compound & system & functional & nearest-neighbour Cl–O distance, charge state +5 [Å] & nearest-neighbour Cl–O distance, charge state +4 [Å] & nearest-neighbour Cl–O distance, charge state +3 [Å] & nearest-neighbour Cl–O distance, charge state +1 [Å] & nearest-neighbour Cl–O distance, charge state 0 [Å] & nearest-neighbour Cl–Si distance, charge state -1 [Å] \\
\hline
zircon (ZrSiO$_{4}$) & interstitial chlorine (Cl$_{i}$) & DD-RSH-CAM & 1.43 & 1.46 & 1.55 & 1.79 & 2.11 & 2.29 \\